We ran r2SCAN + Boltzmann transport with a constant relaxation time on MAX-phase GaNTi$_2$ (r2SCAN structure) (remark: this method missed its lab check on Hall coefficients for a constant mean free path) and found that its ordinary weak-field Hall coefficient at 295 K (negative if electron-like) (field along a) is -5.50 ×10⁻¹⁰ m³/C, its ordinary weak-field Hall coefficient at 295 K (negative if electron-like) (field along c) is -4.03 ×10⁻¹⁰ m³/C and its ordinary weak-field Hall coefficient at 295 K (negative if electron-like) (averaged over directions) is -5.01 ×10⁻¹⁰ m³/C.
When alpha-Ca is calculated with r2SCAN + Boltzmann transport, the phonon-limited resistivity at 295 K is 6.03 μΩ cm, the phonon-limited resistivity at 373 K is 7.61 μΩ cm and the phonon-limited resistivity at 673 K is 13.3 μΩ cm.
When the reaction Al(N(CH3)2)(C2H5)* → Al(C2H5)* + N(CH3)2* on Al-terminated γ-TiAl(110) is calculated with harmonic transition-state theory on r2SCAN+rVV10//rev-vdW-DF2 (remark: the same calculation in rev-vdW-DF2 missed its lab check on barriers; the slab's lower magnetic state isn't used), the log10 of the forward rate constant in s⁻¹ (200 °C) is 5.2, the log10 of the forward rate constant in s⁻¹ (300 °C) is 6.6, the log10 of the forward rate constant in s⁻¹ (400 °C) is 7.7 and the log10 of the backward rate constant in s⁻¹ (300 °C, per site at unit coverages) is 8.2.
We ran LDA on PBEsol geometries on O atoms randomly occupying interstitial sites in cubic RuSi (space group Pm-3m) (6.1 per 100 lattice sites) and found that its density of states at the Fermi level is 0.22 states/(eV atom).
We ran transition-state theory on PBE0-D3(BJ) on the gas-phase reaction W(OtBu)6 + NH3 → W(NH2)(OtBu)5 + tBuOH (remark: not checked against measurements; the barrier from the reactants' complex may be much higher) and found that its log10 of the rate per molecule in s⁻¹ under 100 Pa of the co-reactant (200 °C) is -20.7, its log10 of the rate per molecule in s⁻¹ under 100 Pa of the co-reactant (300 °C) is -16.9 and its log10 of the rate per molecule in s⁻¹ under 100 Pa of the co-reactant (400 °C) is -14.3.
We ran PBEsol on r2SCAN+rVV10 geometries on rock-salt MgO with 5 Be for Mg in 16 formula units (one quasi-random cell, stress-free, space group P1, pseudocubic axes a ≤ b ≤ c) (remark: this method missed its lab check) and found that its optical permittivity along a is 3.15, its optical permittivity along b is 3.15 and its optical permittivity along c is 3.16.
When wurtzite Al0.75Sc0.25N with Si on 2.08% of the cation sites and C on 2.08% of the anion sites (stress-free, one quasi-random Al35Sc12SiCN47 cell) is calculated with LDA, the longitudinal sound speed along c at open circuit is 9.09 km/s.
We ran r2SCAN-D4/SMD//B3LYP-D4 on the aqueous cleavage of the Si-O bond of Si(OH)2-O in the ring Si(OH)2O(Si(OH)2O) (a cluster model of strained SiO2) by OH⁻ (3 further explicit waters, etchant at 1 mol/L, associative path) (remark: this method missed its lab check) and found that its Gibbs energy of the reactant complex relative to the separated reactants (25 °C) is -42.9 kJ/mol, its Gibbs energy of the first transition state relative to the separated reactants (Si-O forms and 2 H transfers, 25 °C) is -7.1 kJ/mol, its Gibbs energy of the intermediate relative to the separated reactants (adduct, 25 °C) is -64.0 kJ/mol, its Gibbs energy of the second transition state relative to the separated reactants (Si-O breaks, 25 °C) is -61.5 kJ/mol and its Gibbs energy of the product complex relative to the separated reactants (25 °C) is -119.6 kJ/mol.
We ran r2SCAN+rVV10 on a C atom (in C8H8O2Ru; bonded to 2 H and 2 C; one of 2 alike) of reacted tricarbonyl(1,3-cyclohexadiene)ruthenium (split into C8H8O2Ru (on Ru) and CO (on Ru)) on clean Ru(0001) (coverage 0.99 per nm²) (remark: other products may be lower) and found that its shortest bond length C-H is 1.09 Å, its longest bond length C-H is 1.10 Å, its shortest bond length C-C is 1.51 Å, its longest bond length C-C is 1.54 Å and its height above the adsorbate-free surface's top heavy atom is 4.3 Å.
We ran LDA on r2SCAN geometries on the 3-layer microtwin on (111) in cubic AlAs (space group F-43m) (both faces together) (remark: not checked against measurements) and found that its fault energy is 15.3 mJ/m².
We ran a collision-limit estimate on ωB97M-V//PBE0-D3(BJ) on the gas-phase reaction SnCl3(iPr-amd) → SnCl3 + iPr-amd (iPr-amd: N,N'-diisopropylacetamidinato) (remark: not checked against measurements) and found that its log10 of an upper bound on the high-pressure rate constant in s⁻¹ (200 °C) is -15.5, its log10 of an upper bound on the high-pressure rate constant in s⁻¹ (300 °C) is -9.2 and its log10 of an upper bound on the high-pressure rate constant in s⁻¹ (400 °C) is -4.7.
When an O atom (bonded to 4 In; 3.53 Å from the defect) at interstitial H (charge -1; as H on metal; nearest metals Ga at 1.5 Å, In at 1.9 Å, In at 3.1 Å, Ga at 3.2 Å and Ga at 3.2 Å) in amorphous indium gallium oxide with an atomic In:Ga ratio of 1:1 is calculated with HSE06 on r2SCAN geometries (remark: such values missed their lab check; a learned potential made the glass; usually not the lowest form at this charge; the sign means little, as η is near 1), the quadrupole coupling C_Q of ¹⁷O is 2.83 MHz.
When the reaction Cl* + H* → HCl(g) (recombinative desorption) at the two atoms of one dimer (Si-Cl and Sn-H) on H-terminated Si(001)-(2×1) except at the reaction site (2.36 nm² cell) is calculated with RPBE//r2SCAN+rVV10 (remark: not checked against measurements), the reaction energy (to the separated products) is 1.67 eV, the reaction energy (to the adsorbed products, before desorption) is 1.69 eV and the desorption energy of the gaseous product is -0.02 eV.
When a Zn$_\text{i}$ center in 2H-MoS$_2$ (space group P6$_3$/mmc) (with the pure elements as reservoirs) is calculated with rev-vdW-DF2 with HSE06 band edges (remark: a lower state may be missing; not checked against measurements), the formation energy with Fermi level in mid gap is 1.42 eV and the most stable charge with Fermi level in mid gap is 0.00 e.
We ran HSE06-D3(BJ)//r2SCAN+rVV10 on the reaction [C6H6N]* + Ru(tmm)(CO)3 → [C6H6N]Ru(tmm)(CO)2* + CO (Ru(tmm)(CO)3 = tricarbonyl(trimethylenemethane)ruthenium) at a full inhibitor layer of aniline (bound by aniline → C6H6N* + H*; 1.4 per nm²), less one molecule per cell, on SiO$_2$ (amorphous, dried, strained exposed Si, 1.4 free OH/nm²) (1.45 nm² cell) (remark: not checked against measurements; one patch of a glass that a learned potential made; the separated products may be too high; the slab has a lower form) and found that its reaction energy (from the separated reactants to the separated products) is 1.43 eV.
We ran r2SCAN on fluorine incorporated in place of oxygen in an amorphous oxide of In, Ga and Zn in the atomic ratio 2:1:2 (charge -1, as a fluoride ion, with two electrons trapped near it, with F bonded to In at 2.20 Å, In at 2.22 Å, Zn at 2.30 Å) (remark: a learned potential made the glass; in a larger cell the conduction band may take its electrons) and found that its highest harmonic wavenumber of the defect's atoms, with the host held is 365 cm-1 and its Bader charge of that F is -0.81 e.